- a-InGaZnO (In:Ga:Zn = 2:3:1), O atom (bonded to 1 Ga and 2 Zn; 3.86 Å from the defect) at interstitial H (charge -1; as H on metal; nearest metals In at 2.0 Å, In at 2.0 Å, Ga at 2.6 Å, Zn at 3.2 Å and In at 3.3 Å): HSE06 on r2SCAN geometries (remark: such values missed their lab check; a learned potential made the glass; usually not the lowest form at this charge) ¹⁷O quadrupolar coupling constant C_Q 4.93 MHz
- Al(Me-amd)(CH3)2 dissociation on Al-terminated NiAl(100) (Al(Me-amd)(CH3)2* → Al(CH3)2* + Me-amd*), Me-amd: N,N'-dimethylacetamidinate: RPBE//rev-vdW-DF2 (remark: the barrier may be far too high, as the path may not begin at the reactant's lowest pose) forward activation barrier from the adsorbed reactant 0.31 eV, saddle-point energy with respect to the gaseous reactant -0.73 eV
- α-cristobalite SiO2(101) with 4.9 single silanols per nm², band of the rock of CH3 bonded to Si (mixed with the antisymmetric Si-C stretch of CH3 bonded to Si; the 3rd highest in wavenumber of 3 such; one mode per cell) at the reacting site after the step O-H* + SiMe3(OEt) → O-SiMe2(OEt)* + CH4, 1.6 nm² cell: DFT (PBEsol) (remark: not checked against measurements; the product may have lower forms; rough, from few k-points) in-plane infrared intensity Ix + Iy per cell 0.5 km/mol
- aqueous cleavage of the Ge-Ge bond of GeH2-Ge on an edge of a ten-atom cage cut from germanium and capped with H, as on a (100) face (a cluster model of germanium) by HF2⁻, direct mechanism with no adduct intermediate, 3 additional explicit waters, etchant concentration 1 mol/L: ωB97M-V/C-PCM//B3LYP-D4 (remark: this method missed its lab check) ΔG of the reactant complex vs. separated reactants (25 °C) 40.9 kJ mol⁻¹, ΔG of the intermediate vs. separated reactants (bond broken, new group bound to the center, 25 °C) 131.4 kJ mol⁻¹, relative Gibbs energy of TS2 (hydrogen transfer, 25 °C, separated reactants as zero) 139.9 kJ mol⁻¹, Gibbs free energy of the product complex relative to the separated reactants at 25 °C 62.4 kJ mol⁻¹